First-principles data

Crystal	Space group	System	Method	Remark	Result	lab value
Ge1 Mo1 Si5 Ti2	No. 8	-	DFT-PBE	-	average volume per atom 14.4 A^3/atom	-
In1 S1	No. 194	starting model isostructural with NiAs	optB86b-vdW	-	formation energy -0.51 eV atom⁻¹	In1 S1 (Pnnm): formation enthalpy = -33 kcal/mol (298 K)
rhombohedral LaAlO3	-	(0001) plane strained biaxially by +0.8%	optB88-vdW	doubtful	hole effective mass (harmonic mean over directions) 1.642 mₑ	-
LuTaO4	P21	-	PW91	-	formation energy -3.37 eV atom⁻¹	-
Ge3 Ir1 La1	No. 107	-	DFT-PBE	-	average volume per atom 20.4 A^3/atom	-
As3 Mo1 Ta1 W1	No. 38	-	DFT (r2SCAN)	-	formation energy -0.26 eV atom⁻¹	-
C2 Sc1 Ta1	No. 166	-	DFT-PBEsol	-	elastic stiffness c33 454.8 GPa; elastic stiffness c44 189.9 GPa	-
Co2 Ru1 Si6	No. 164	-	SevenNet-l3i5 (machine-learned potential)	-	elastic stiffness c44 51.22 GPa; ν (Hill average) 0.435; longitudinal sound speed in the polycrystalline material 6.069 km s⁻¹; transverse sound velocity vt of the polycrystalline aggregate 2.062 km s⁻¹; Debye temperature (elastic) 293.6 K	-